DFT results

MgSiN2 (space group R-3m)
functional: GGA-PBE
remark: doubtful: it includes the strain energy of another functional's geometry
ΔE relative to Pna21: 281.6 meV atom⁻¹

ZnCl2 (space group R-3m)
functional: DFT-LDA
ΔE relative to Pna21: 10.62 meV atom⁻¹

stishovite (SiO2) (space group P42/mnm)
functional: rigid-ion Morse (force field)
remark: doubtful
ΔE relative to Pna21: 190.0 meV atom⁻¹

ZnGeN2 (space group P3m1)
functional: PET-OMat-S (machine-learned potential)
ΔE relative to Pna21: 182.7 meV atom⁻¹

Sc2O3 (space group C2/m)
functional: GGA-PBE
remark: doubtful: it includes the strain energy of another functional's geometry
ΔE relative to Pna21: -6.66 meV atom⁻¹

MgSiSb2 (space group R-3m)
functional: WC
remark: doubtful: it includes the strain energy of another functional's geometry
ΔE relative to Pna21: 43.67 meV atom⁻¹

α-LiGaO2
functional: DFT-LDA
ΔE relative to Pna21: -53.05 meV atom⁻¹

Al2O3 (space group R-3)
functional: DFT-LDA
remark: doubtful: it includes the strain energy of another functional's geometry
ΔE relative to Pna21: 42.20 meV atom⁻¹

chalcopyrite MgSiP2 (space group I-42d)
functional: revPBE
remark: doubtful: it includes the strain energy of another functional's geometry
ΔE relative to Pna21: -0.500 meV atom⁻¹